Simulation summary

RPBE//rev-vdW-DF2 gives COOH on the dmpd-covered Ru(0001) surface (1.3 dmpd nm⁻²) (1.59 nm² cell, dmpd: 2,4-dimethylpentadienyl) (remark: the same calculation in rev-vdW-DF2 missed its lab check on clean surfaces) a formation energy (against H2O(g), CH4(g) and H2(g)) of 1.86 eV.
optB88-vdW//rev-vdW-DF2 gives adsorbed CHCHCHC on Ir(100) (remark: the same calculation in rev-vdW-DF2 missed its lab check) a formation energy (against CH4(g) and H2(g)) of 3.33 eV.